Computed values

We ran r2SCAN+rVV10 on the (331) surface of CsBaAs (F-43m) (remark: may be polar) and found that its E$_{surf}$ is 0.31 J/m².
We ran r2SCAN+rVV10 on the (001) surface of Pt5GaP (P4/mmm) and found that its E$_{surf}$ is 1.76 J/m².
We ran r2SCAN+D4 on the (0 1 0) facet of YGeCl$_5$ (P2$_1$/m) and found that its E$_{surf}$ is 0.21 J/m².
We ran DFT-PBE on the (0 0 1) facet of AcIr$_2$B$_2$ (I4/mmm) (another termination) and found that its E$_{surf}$ is 1.33 J/m².
When the (001) surface of BaIr2Ga2 (I4/mmm) is calculated with DFT (r2SCAN), the E$_{surf}$ is 0.89 J/m².
We ran r2SCAN+rVV10 on the (0001) facet of Hf$_9$Pb$_4$C$_6$ (R$\bar{3}$m) and found that its E$_{surf}$ is 0.29 J/m².
When the (0001) facet of CaCu$_5$ (P6/mmm) is calculated with DFT (r2SCAN), the E$_{surf}$ is 1.43 J/m².
When the (1 0 0) facet of PdAsS (P2$_1$3) is calculated with DFT (r2SCAN), the E$_{surf}$ is 0.50 J/m².
We ran r2SCAN+rVV10 on the (1 1 0) facet of CsCl-type HfRh and found that its E$_{surf}$ is 1.84 J/m².
When the (10$\bar{1}$1) facet of bismuth tellurochloride (BiTeCl) (P6$_3$mc) is calculated with r2SCAN+rVV10, the E$_{surf}$ is 0.48 J/m².
When the (210) surface of BaP (Fm-3m) is calculated with r2SCAN+rVV10, the E$_{surf}$ is 0.56 J/m².
When the (0001) facet of Li$_5$TeI$_3$ (P$\bar{3}$m1) (another termination) is calculated with r2SCAN+rVV10, the E$_{surf}$ is 0.08 J/m².